Computed values

portlandite (CaH2O2), two-dimensional crystal, layer count 1
functional: vdW-DF-cx
cleavage energy: 0.5 J/m2

2H ε-gallium selenide, two-dimensional crystal, 2L
functional: PET-OMat-S+D3(BJ) (machine-learned potential)
cleavage energy: 0.3 J/m2

ordered W0.5Mo0.5O3 in Amm2, two-dimensional crystal, 2L
functional: rev-vdW-DF2
cleavage energy: 0.3 J/m2

tetragonal tin monoxide, two-dimensional crystal, 3L
functional: PBE+D3(BJ)
cleavage energy: 0.6 J/m2

Ge2Sb4Se3Te5 in Cm, sheet, 1 layer
functional: r2SCAN+rVV10
cleavage energy: 0.4 J/m2

ordered BiSbSe1.5Te1.5 in Pm, two-dimensional crystal, 2L
functional: MACE-MPA-0+D3(BJ) (machine-learned potential)
cleavage energy: 0.4 J/m2

ordered Hf0.5Zr0.5S2 in C2/m, two-dimensional crystal, 2L
functional: PBE+D3(BJ)
cleavage energy: 0.4 J/m2

F2PbS2Zr in P4mm, two-dimensional crystal, 3L
functional: LDA
cleavage energy: 1.1 J/m2

ZnSnBr6 in R3, sheet, 2 layers
functional: PBE+D3(BJ)
cleavage energy: 0.2 J/m2

ordered Sn0.5Ge0.5Bi2Se4 in Cm, two-dimensional crystal, layer count 1
functional: r2SCAN+D3(BJ)
cleavage energy: 0.3 J/m2

Br6GeZn in R3, two-dimensional crystal, layer count 1
functional: PBEsol+D3
cleavage energy: 0.3 J/m2

3R-WS2 in R3m, sheet, 5 layers
functional: PET-MAD-S 1.6+D3(BJ) (machine-learned potential)
cleavage energy: 0.6 J/m2

C (carbon) in R-3m, two-dimensional crystal, 3L
functional: rVV10
cleavage energy: 0.4 J/m2

ordered Ta0.5Nb0.5S0.25Se1.75 in Cm, two-dimensional crystal, layer count 1
functional: PBE+D3(BJ)
cleavage energy: 0.6 J/m2

β-indium monoselenide in P6_3/mmc, two-dimensional crystal, 3L
functional: r2SCAN+D3(BJ)
cleavage energy: 0.3 J/m2

GaSbSe2Te in R3m, two-dimensional crystal, layer count 1
functional: PBE
remark: doubtful: it includes the strain energy of another functional's geometry
cleavage energy: 0.0 J/m2

CdI2-type germanium diiodide, two-dimensional crystal, 3L
functional: r2SCAN+rVV10
cleavage energy: 0.2 J/m2

brucite MgH2O2 in P-3m1, sheet, 5 layers
functional: PBE+D3
cleavage energy: 0.9 J/m2

BN (boron nitride) in P-6m2, two-dimensional crystal, 5L
functional: rev-vdW-DF2
cleavage energy: 0.4 J/m2

O4Pb3Sn in I4mm, two-dimensional crystal, 2L
functional: rVV10
cleavage energy: 0.5 J/m2

Ge2S5Sb2 in P-3m1, two-dimensional crystal, 2L
functional: LDA
cleavage energy: 0.2 J/m2

GeP (germanium phosphide) in C2/m, two-dimensional crystal, 2L
functional: PET-OMat-S+D3(BJ) (machine-learned potential)
cleavage energy: 0.4 J/m2

ZrNCl in R-3m, sheet, 2 layers
functional: PBE+D3(BJ)
cleavage energy: 0.3 J/m2

SeTeW in P-3m1, two-dimensional crystal, 2L
functional: r2SCAN+D3(BJ)
cleavage energy: 0.5 J/m2

MoTe4Br in P-1, sheet, 2 layers
functional: rVV10
cleavage energy: 0.4 J/m2

beta-gallium(II) sulfide, two-dimensional crystal, 2L
functional: PBE+D3(BJ)
cleavage energy: 0.3 J/m2

ordered AlSe0.5S0.5 in P6_3mc, two-dimensional crystal, 3L
functional: optB88-vdW
cleavage energy: 0.3 J/m2

β-PbO in Pbcm, sheet, 3 layers
functional: MACE-MPA-0+D3(BJ) (machine-learned potential)
cleavage energy: 0.5 J/m2

SbPO4 (antimony phosphate) in P2_1/m, two-dimensional crystal, layer count 1
functional: PBE+D3(BJ)
cleavage energy: 0.6 J/m2

Se4SnTi in P2/m, two-dimensional crystal, 2L
functional: PBE+D3(BJ)
cleavage energy: 0.4 J/m2

VPt2Se6 in C2/m, sheet, 2 layers
functional: PBE+D3(BJ)
remark: doubtful: the cells may differ in a second way, such as a distortion that only some of them made, so their differences needn't come from the stated change
cleavage energy: 0.5 J/m2

CuO2Sn in P4mm, two-dimensional crystal, 2L
functional: vdW-DF-cx
remark: doubtful
cleavage energy: 0.6 J/m2